magnesium telluride MgTe [Fm3̄m, #225], +3% isotropic strain within the (111) plane / r2SCAN / lowest optical phonon at the zone centre (negative if imaginary) 117.9 cm⁻¹
In₂SiO₅ [Cmcm, #63] / HSE06 / computed band gap 3.42 eV
Cu₂CdGeS₂Se₂ [Fmm2, #42] / r2SCAN (remark: without LO-TO splitting) / highest zone-center phonon frequency 340 cm-1
lithium sodium bismuth chloride LiNa₂BiCl₆ [R3, #146] / r2SCAN / volume 25.2 Å³/atom
Ga₄BAs₅ [R3m, #160], +0.5% [112̄0] uniaxial strain / r2SCAN / energy relative to the unstrained cell 0.204 meV/atom / uniaxial stress, positive in tension 0.622 GPa
ordered Sn₀.₅Si₀.₁₂₅Ge₀.₃₇₅ [Pmm2, #25] / SevenNet-l3i5 (machine-learned potential) / formation energy 0.05 eV/atom
ordered Sc₀.₅Al₀.₅N [C2/m, #12], +1% [100] uniaxial strain / r2SCAN / volume 10.0 Å³/atom
ordered Mg₀.₅Hg₀.₅S [P3m1, #156] / PET-OMAD-S (machine-learned potential) / elastic Debye temperature 198.7 K